amorphous In-Ga-Zn-O (In:Ga:Zn = 1:3:2), O atom (bonded to 3 Ga; 2.91 Å from the defect) at an O vacancy (charge +2; the missing O was bonded to 3 Ga; nearest metals Ga at 2.3 Å, Ga at 2.6 Å, Ga at 2.8 Å, Ga at 2.8 Å and Zn at 2.9 Å)
functional: HSE06 on r2SCAN geometries
remark: such values missed their lab check; a learned potential made the glass
electric quadrupole coupling constant C_Q of the O-17 nucleus: 7.08 MHz

InGaZnO₄ (amorphous, quench rate = 270 K/ps), O atom (bonded to 2 In and 1 Ga; 3.80 Å from the defect) at an O vacancy (charge 0; the missing O was bonded to 2 In and 1 Ga; nearest metals In at 1.7 Å, In at 1.8 Å, Ga at 2.4 Å, Ga at 3.5 Å and In at 3.7 Å)
functional: LAK on r2SCAN geometries
remark: such values missed their lab check; a learned potential made the glass; includes a lasting rearrangement of the glass; the sign means little, as η is near 1
electric quadrupole coupling constant C_Q of the O-17 nucleus: 4.71 MHz